Computed values

[r2SCAN+rVV10] Si(110):H with one Si–H bond per top-layer atom, reaction Si-H* + BCl3 → Si-BCl2* + HCl, surface cell area 1.25 nm²: length of the new B-Si bond in the product = 2.03 Å